Simulation summary

formula	system	functional	remark	result
α-cristobalite SiO2(101) with 4.9 Q³ silanols/nm²	Ni atom (in C3NiO3; bonded to 3 C, and to O of the surface) of the adsorbed product of the step Ni(CO)4 → Ni(CO)3* + CO, adsorbed at a surface density of 0.61 × 10¹⁴ per cm²	PBEsol ΔSCF on r2SCAN+rVV10 geometries	its lab check passed, but had no case like this; its calibration, in a metal, may not carry over; the product may have lower forms; less sure for a transition metal in a compound	Ni 2p3/2 binding energy (referenced to the vacuum level of the adsorbate-free surface, calibrated to one measured line) 860.12 eV
pristine NiSi(010) in the Pnma setting with b as the smallest lattice parameter	surface Ni atom (bonded to 6 Si, and to Hf of the adsorbate; 1.4 Å below the adsorbate-free surface's top heavy atom; one of 2 alike) beside intact adsorbed HfI4, adsorbed at a surface density of 0.89 × 10¹⁴ per cm²	RPBE ΔSCF on r2SCAN+rVV10 geometries	its lab check passed, but had no case like this; the thin slab distorts; the surface is metastable, as it has a lower form; partly dissociated, with a bond stretched by over 18%; its calibration, in a metal, may not carry over; at best metastable, as a reacted form is lower	Ni 2p3/2 binding energy (referenced to the Fermi level, calibrated to one measured line) 853.28 eV
bare NiAl(110)	surface Ni atom (bonded to 6 Al and 4 Ni, and to W of the adsorbate; 0.2 Å below the adsorbate-free surface's top heavy atom) beside intact adsorbed WOCl4, coverage 1.08 per nm²	r2SCAN ΔSCF on r2SCAN+rVV10 geometries	its lab check passed, but had no case like this; partly dissociated, with a bond stretched by over 18%	Ni 2p3/2 binding energy (referenced to the Fermi level, calibrated to one measured line) 853.07 eV; nickel 2p3/2 core-electron binding energy shift (ΔCEBE) from the same level in the substrate 0.19 eV; initial-state part of BE(Ni 2p3/2) − BE(substrate Ni 2p3/2) 0.25 eV; final-state (screening) contribution to the Ni 2p3/2 binding energy shift from the substrate line -0.06 eV